{"compound": "SrP6N12H4", "space_group": "Fmm2", "method": "r2SCAN+rVV10", "total magnetic moment per atom [μB/atom]": 0.00}
{"compound": "Zn₃MoN₄", "space_group": "Pmn2₁", "method": "r2SCAN meta-GGA", "total magnetic moment per atom [μB/atom]": 0.00}
{"compound": "InAl₂Sb₃", "space_group": "Cc", "method": "r2SCANh", "total magnetic moment per atom [μB/atom]": 0.00}
{"compound": "Fe38O39", "space_group": "P-1", "method": "r2SCAN+U", "total magnetic moment per atom [μB/atom]": 0.00}
{"compound": "MgHg₂Se₃", "space_group": "Imm2", "method": "r2SCANh", "total magnetic moment per atom [μB/atom]": 0.00}
{"compound": "Ba2SnS3F2", "space_group": "Pnma", "method": "r2SCAN meta-GGA", "total magnetic moment per atom [μB/atom]": 0.00}
{"compound": "Hf₆In₂N", "space_group": "Fm3̄m", "method": "r2SCAN meta-GGA", "total magnetic moment per atom [μB/atom]": 0.00}
{"compound": "MgInGaO₄", "space_group": "P4₁22", "method": "r2SCANh", "total magnetic moment per atom [μB/atom]": 0.00}
{"compound": "AgGe2Te3", "space_group": "P-1", "method": "r2SCAN+rVV10", "total magnetic moment per atom [μB/atom]": 0.00}
{"compound": "Mg2Zr2Ti", "space_group": "I4/mmm", "method": "r2SCAN meta-GGA", "total magnetic moment per atom [μB/atom]": 0.00}
{"compound": "ScSe5", "space_group": "Cmcm", "method": "r2SCAN+D4", "total magnetic moment per atom [μB/atom]": 0.00}
{"compound": "BaCu₂SnS₄", "space_group": "P3₁21", "method": "r2SCAN0", "total magnetic moment per atom [μB/atom]": 0.00}
{"compound": "Mo₇Tc", "space_group": "P4/mmm", "method": "r2SCAN meta-GGA", "total magnetic moment per atom [μB/atom]": 0.00}
{"compound": "MgSeO₄", "space_group": "Cmcm", "method": "r2SCAN+rVV10", "total magnetic moment per atom [μB/atom]": 0.00}
{"compound": "MgFe2O4", "space_group": "P4122", "method": "r2SCAN meta-GGA", "total magnetic moment per atom [μB/atom]": 0.00, "measured": "MgFe2O4 (spinel, Fd-3m): saturation moment per atom = 0.157 μB (extrapolated to 0 K)"}
{"compound": "DyBi₂O₄Cl", "space_group": "P4/mmm", "method": "r2SCANh", "remark": "4f moments left out", "total magnetic moment per atom [μB/atom]": 0.00}